cubic Ba2O6RuZn (Fm-3m) / MACE-MPA-0 (machine-learned potential) (remark: not the ground state) / lowest optical-branch frequency at the BZ center (negative for an imaginary mode): 96.71 cm-1